gaseous PMe2(SMe)⁺, doublet, cation of: (methanethiolato)dimethylphosphine by ωB97X-D3(BJ) → phosphorus–carbon distance (centre to ligand) 1.802 Å, P–S distance 2.017 Å, bond angle ∠(C–P–C) 112 deg, smallest C–P–S bond angle 107 deg, largest angle subtended at P by C and S 114 deg
gaseous P(tBu), name: (tert-butyl)phosphorus by ωB97X-D3(BJ) → phosphorus–carbon distance (centre to ligand) 1.855 Å
gaseous PPhCl2, name: dichloro(phenyl)phosphine by ωB97X-D3(BJ) → phosphorus–carbon distance (centre to ligand) 1.816 Å, phosphorus–chlorine distance (centre to ligand) 2.056 Å, C–P–Cl valence angle 100 deg, bond angle ∠(Cl–P–Cl) 100 deg
gaseous P(CF3)2, name: bis(trifluoromethyl)phosphorus by ωB97X-D3(BJ) → phosphorus–carbon distance (centre to ligand) 1.890 Å, bond angle ∠(C–P–C) 97 deg
gaseous PPh3 by PBE0-D3(BJ) → interatomic distance between the central phosphorus atom and the carbon atom of the ligand 1.829 Å, IAO charge on the central P 0.55 e, QTAIM charge on the central P 1.63 e
gaseous PMe2(OtBu)⁺, doublet, cation of: (tert-butoxy)dimethylphosphine by ωB97X-D3(BJ) → phosphorus–carbon distance (centre to ligand) 1.786 Å, P–O distance 1.551 Å, bond angle ∠(C–P–C) 111 deg, smallest C–P–O bond angle 106 deg, largest angle subtended at P by C and O 115 deg
gaseous P(CF3)⁺, doublet, rearranged, cation of: (trifluoromethyl)phosphorus by ωB97X-D3(BJ) → P–C distance 1.819 Å
gaseous PMe2(NCO) by PBE0-D3(BJ) → interatomic distance between the central phosphorus atom and the carbon atom of the ligand 1.830 Å, interatomic distance between the central phosphorus atom and the nitrogen atom of the ligand 1.717 Å, IAO charge on the central P 0.76 e, QTAIM charge on the central P 1.78 e